DFT results

MnFe2Pd9 in P4/mmm by r2SCAN -> mean Bader charge on manganese atoms 0.95 e, mean Bader charge on iron atoms 0.84 e, mean Bader charge on palladium atoms -0.29 e
Ba2P2TeO9 in P-1 by r2SCAN -> second-order elastic constant C24 6.6 GPa, second-order elastic constant C25 3.2 GPa, second-order elastic constant C26 5.7 GPa, second-order elastic constant C34 -15.7 GPa, second-order elastic constant C35 3.9 GPa, second-order elastic constant C36 -4.6 GPa
Y2(SeO4)3 in R-3c by r2SCAN -> E_f -1.72 eV/atom
NaCuNpTe3 in Cmcm by r2SCAN+rVV10 shifted to the HSE06 gap -> calculated excess of the optical onset over the energy gap 0.30 eV, direct optical absorption onset E_onset at 10 μm⁻¹ 1.61 eV, absorption coefficient at 589 nm from direct transitions 26 per μm, η_max of an ideal 0.5 μm thick solar cell (direct transitions only) 25.1 %